DFT results

At the DFT-r2SCAN level, the (10-12) surface of BaSn3O4 (P-62c) shows a specific surface energy of 0.6 J m-2.